crystal, symmetry, system, method, remark, result
Ta4WSe10, -, sheet, rMS-RPBEl, -, average DOS within approximately ±0.4 eV of the Fermi level 0.445 states/eV per atom
La₃Ir₇Rh₂, R3̄m, -, HSE06, -, calculated band gap 0.00 eV
LuH₂O₂Cl(010) surface, P2₁/m, 5.2 Å thin film, HSE12, -, calculated band gap 6.26 eV
La₅Si₃O, Fmmm, "Ga substitutional on Si (Ga(Si)) (9-fold site), 1-in-12 replacement", r²SCAN, -, lattice parameter along the a axis 11.56 Å; unit-cell edge length b 11.54 Å; cell length c 14.22 Å; mean distance between the dopant and the closest atom 2.794 Å; ΔV_atom/V_atom 0.620 %
Cu2GeS3, Imm2, "Si substituting for Cu, 10% Si", PBEsol, -, average DOS within approximately ±0.4 eV of the Fermi level 0.146 states/eV per atom
LaScZn₈Ga₄, C2/m, -, PBEsol, -, "average DOS within approximately ±0.4 eV of the Fermi level 0.310 states/eV per atom; E_mix (ref. ScZn₄Ga₂ and LaZn₄Ga₂, both Cmmm) 13.25 meV per atom"
LaTlSe₂, R3̄m, "neutral Se on the Tl site (Se(Tl)), 28-atom supercell, referenced to the pure elements", PBEsol, -, formation enthalpy 3.11 eV
MgCdSSe, P4/mmm, -, LDA, -, average DOS within approximately ±0.2 eV of the Fermi level 0.117 states/eV per atom
Ti3Co3Ni2Al2, C2/m, -, PET-OMat-S (machine-learned potential), -, E_form -0.50 eV/atom
Ca₂Au₃Zn₄Al, P4̄m2, "neutral Al on the Au site (Al(Au)) (5-fold site), 30 atoms/cell", r²SCAN, -, average DOS within approximately ±0.4 eV of the Fermi level 0.402 states/eV per atom
Nb₆WRh, I4/mmm, -, PET-OMAD-S (machine-learned potential), -, Hill-averaged shear modulus G_H 53.17 GPa; aggregate Young's modulus Y (VRH) 145.1 GPa; elastic constant C11 251.1 GPa; elastic constant C12 155.5 GPa; elastic constant C13 131.5 GPa; elastic constant C33 267.5 GPa
TiNi₂Si₆(101̄0) surface, P3̄m1, 12.8 Å thin film, r²SCAN, -, work function 4.89 eV
Mg₄RhNi(110) surface, P4/mmm, 8.8 Å thin film, HSEsol, doubtful, work function 4.01 eV
Mg₂YSc₃Pd₆, I4mm, -, r²SCAN, -, "average DOS within approximately ±0.4 eV of the Fermi level 0.492 states/eV per atom; Hill-averaged shear modulus G_H 35.33 GPa; aggregate Young's modulus Y (VRH) 95.51 GPa; E_mix (ref. MgSc₂Pd₃ and MgY₂Pd₃, both P4/mmm) 11.28 meV per atom; Poisson's ratio ν_H in the Hill approximation 0.352; longitudinal sound speed in the polycrystalline material 4.674 km/s"
La₄Pt₃Zn, Pmm2, "neutral Pt vacancy (V(Pt)) (site 1 of 3), 32 atoms/cell", r2SCAN+SOC, -, average DOS within approximately ±0.4 eV of the Fermi level 0.786 states/eV per atom
HgIn4P4S, R3m, -, revTPSS, doubtful: it includes the strain energy of another functional's geometry, E_form -0.15 eV/atom
AgCuGa₄, P4/mmm, -, HSE12, -, average DOS within approximately ±0.4 eV of the Fermi level 0.237 states/eV per atom
Ni₃AuZn₂, P4/mmm, -, r²SCAN, -, volume 12.4 Å3/atom
NbW3Se5Te3, P1, "Cl substituting for Se (site 5 of 5), 1 in 10", rMS-RPBEl, -, average DOS within approximately ±0.4 eV of the Fermi level 0.363 states/eV per atom
Ti₃Ru₂Sn₃, P6̄2m, -, HSE06, doubtful: it includes the strain energy of another functional's geometry, E_form -0.50 eV/atom
KReBr₆, R3̄, "Ru substitutional on Re (Ru(Re)), 1-in-4 replacement", r2SCAN+rVV10, doubtful, average DOS within approximately ±0.4 eV of the Fermi level 0.465 states/eV per atom; cell spin magnetic moment 9.069 Bohr magnetons; max. atomic spin moment m_s 2.040 Bohr magnetons
MgSnIn₄S₈, R3m, "neutral S vacancy (V(S)) (next to 4 In), 28 atoms/cell", OFR2, "doubtful: the average over energy may be far from the value at the Fermi level itself, and can even change the other way", average DOS within approximately ±0.4 eV of the Fermi level 0.166 states/eV per atom
Nb₈CN₃, P3̄m1, "neutral C vacancy (V(C)), 48-atom supercell, referenced to the pure elements", PBEsol, -, formation enthalpy 3.01 eV
Ir₂In₃, -, "slab cut parallel to the (0001) plane, around 11 angstroms thick, outermost indium swapped out for cadmium", rev-vdW-DF2, -, average DOS within approximately ±0.2 eV of the Fermi level 0.462 states/eV per atom